[PBEsol] InZr6Al (P4/mmm, no. 123): bulk elastic modulus = 106 GPa
[PBEsol] Mg2ZrCu (I4/mmm, no. 139): bulk elastic modulus = 72 GPa
[HSE06] La2Rh (Pnnm, no. 58): bulk elastic modulus = 38 GPa
[PBEsol] V3Zn6Al2Ga (C2/m, no. 12): bulk elastic modulus = 135 GPa
[PBEsol] NbVW2 (Fm-3m, no. 225): bulk elastic modulus = 255 GPa
[PBEsol] SrPd2Pt2Ag (Imm2, no. 44): bulk elastic modulus = 140 GPa
[PET-OMAD-S (machine-learned potential)] BeCu2GeSe4 (I-42m, no. 121): bulk elastic modulus = 70 GPa
[MACE-MPA-0 (machine-learned potential)] BaAs2Sb (C2/m, no. 12): bulk elastic modulus = 32 GPa
[PET-OMat-S (machine-learned potential)] InGa3SbAs3 (Pm): bulk elastic modulus = 49 GPa
[PBEsol] Sr2PdAl (R3m, no. 160): bulk elastic modulus = 24 GPa
[PBEsol] RuAgZnSn (F-43m, no. 216) (remark: doubtful: differences from other cells or methods may come from unequal k-meshes, smearings or other settings): bulk elastic modulus = 147 GPa
[r2SCAN] Al3InP4 (Cm, no. 8): bulk elastic modulus = 85 GPa